{"compound": "a-InGaZnO4 (low density, 4.75 g/cc)", "system": "Zn atom (neighbours O at 1.81, 1.86 and 2.03 Å; nearest metal In at 3.13 Å; 2.93 Å from the defect) at an O vacancy (charge +2; the missing O was bonded to 2 In, 1 Ga and 1 Zn; nearest metals Ga at 2.1 Å, In at 2.2 Å, In at 2.7 Å, Zn at 2.9 Å and Ga at 3.1 Å)", "method": "LAK on r2SCAN geometries", "remark": "such values missed their lab check; a learned potential made the glass; includes a lasting rearrangement of the glass; the sign means little, as η is near 1", "C_Q(⁶⁷Zn) [MHz]": 48.6, "quadrupole asymmetry parameter η": 0.93}
{"compound": "amorphous 1:3:2 indium-gallium-zinc oxide", "system": "Zn atom (bonded to 4 O at 1.90 to 2.00 Å), pristine structure from quench run 3", "method": "LAK on r2SCAN geometries", "remark": "such values missed their lab check; a learned potential made the glass", "C_Q(⁶⁷Zn) [MHz]": 19.0}
{"compound": "non-crystalline Ga-Zn oxide of metal composition Ga:Zn = 5:1", "system": "Zn atom (bonded to 4 O; 2.94 Å from the defect) at an O vacancy holding one H (charge +1; as H on metal; the missing O was bonded to 3 Ga; nearest metals Ga at 2.0 Å, Ga at 2.4 Å, Ga at 2.5 Å, Ga at 3.1 Å and Zn at 3.5 Å)", "method": "r²SCAN", "remark": "such values missed their lab check; a learned potential made the glass", "C_Q(⁶⁷Zn) [MHz]": -24.6, "quadrupole asymmetry parameter η": 0.78}
{"compound": "amorphous 2:1:1 indium-gallium-zinc oxide", "system": "Zn atom (bonded to 4 O; 3.78 Å from the defect) at an O vacancy holding one H (charge -1; as H on metal; the missing O was bonded to 2 In and 2 Zn; nearest metals Zn at 1.5 Å, In at 2.1 Å, In at 2.2 Å, Zn at 2.4 Å and In at 3.4 Å)", "method": "HSE06 on r2SCAN geometries", "remark": "such values missed their lab check; a learned potential made the glass; it may ionize in a larger cell; metals trap two of the electrons, and in HSE06 such forms are almost never as stable as charge +1", "C_Q(⁶⁷Zn) [MHz]": -14.0}
{"compound": "amorphous 1:2:1 indium-gallium-zinc oxide", "system": "Zn atom (bonded to 4 O; 2.60 Å from the defect) at interstitial H (charge -1; as H on metal; nearest metals Zn at 1.7 Å, Ga at 1.9 Å, Zn at 2.6 Å, Ga at 2.9 Å and In at 3.0 Å)", "method": "LAK on r2SCAN geometries", "remark": "such values missed their lab check; a learned potential made the glass; usually not the lowest form at this charge; includes a lasting rearrangement of the glass", "C_Q(⁶⁷Zn) [MHz]": 22.7}
{"compound": "non-crystalline In-Zn oxide of metal composition In:Zn = 2:1", "system": "Zn atom (bonded to 4 O at 1.96 to 2.07 Å), pristine structure from quench run 1", "method": "r2SCAN with semicore states", "remark": "such values missed their lab check; a learned potential made the glass", "C_Q(⁶⁷Zn) [MHz]": 19.9}
{"compound": "amorphous In-Zn oxide (In:Zn = 1:2)", "system": "Zn atom (bonded to 5 O; 3.51 Å from the defect) at interstitial H (charge +1; as a hydroxyl; nearest metals Zn at 2.5 Å, In at 2.5 Å, In at 2.7 Å, In at 2.7 Å and In at 2.8 Å)", "method": "LAK on r2SCAN geometries", "remark": "such values missed their lab check; a learned potential made the glass", "C_Q(⁶⁷Zn) [MHz]": 7.9}
{"compound": "amorphous 3:1:1 indium-gallium-zinc oxide", "system": "Zn atom (bonded to 3 O and 1 H; to 4 O without the defect; 2.05 Å from the defect) at an O vacancy holding two H (charge +2; as one H on metal and a hydroxyl; the missing O was bonded to 2 In and 2 Zn; nearest metals In at 2.0 Å, Zn at 2.2 Å, In at 2.4 Å, Zn at 2.7 Å and Zn at 3.1 Å)", "method": "HSE06 on r2SCAN geometries", "remark": "such values missed their lab check; a learned potential made the glass", "C_Q(⁶⁷Zn) [MHz]": 36.8}